Calculated properties

- Hf<sub>3</sub>ZrAl<sub>2</sub> (space group P-3m1, trigonal): HSE06 (remark: doubtful: it includes the strain energy of another functional's geometry) formation enthalpy -0.3 eV/atom
- rock salt magnesium selenide (space group Fm-3m, cubic), (001)-plane biaxial strain: -3%, cell clamped out of plane: GW (G₀W₀@LDA) computed E<sub>g</sub>^dir 3.932 eV; vs experiment: unstrained MgSe (zincblende, F-43m): band gap 4.0 eV
- B<sub>5</sub>N<sub>2</sub>P<sub>2</sub>As (space group Imm2, orthorhombic): EV93 hole effective mass m<sub>h</sub>* harmonically averaged over directions 0.302 mₑ
- BeAg2SnTe4 (space group I-42m): HSE06 (remark: doubtful) computed band gap E<sub>g</sub> 0.4 eV
- TlSbTeO6 (space group P312): PBEsol (remark: without LO-TO splitting) top zone-centre optical mode 652 1/cm
- ZrAgCuSn (space group F-43m): rMS-RPBEl DOS near E<sub>F</sub> (about ±0.2 eV) 0.446 states/eV per atom, Fermi velocity averaged over the Fermi surface 4.598 10⁵ m/s
- Si<sub>2</sub>CN<sub>4</sub> (space group Aea2, orthorhombic), [001]–[100] shear strain: +0.75%: r2SCAN+D3(BJ)-ATM computed E<sub>g</sub>^dir 4.962 eV
- B2 PdAl (space group Pm-3m): MS-PBEl mean atomic volume 14 Å³/atom